DFT results

transition-state theory on rev-vdW-DF2//r2SCAN+rVV10 gives the reaction O-H* + MoCl5 → O-MoCl4* + HCl at a full inhibitor layer of bis(dimethylamino)dimethylsilane (bound by SiMe2(NMe2)2 + H* → SiC4H12N* + C2H7N; 0.7 per nm²) on methylated amorphous SiO2 (a model of SiOCH), with 2.8 Si-CH3 and 1.4 OH per nm² (1.45 nm² cell, gas at 10 Pa) (remark: not checked against measurements; its electronic state is in doubt; one patch of a glass that a learned potential made; the adsorbed precursor is ionized, so this holds only at about one per cell; the slab may have a lower form; with estimated vibrations) a log10 of net reaction events per site per second at 250 °C, disregarding competing reactions of -15.4, a log10 of net reaction events per site per second at 400 °C, disregarding competing reactions of -12.2 and a log10 of net reaction events per site per second at 550 °C, disregarding competing reactions of -10.1.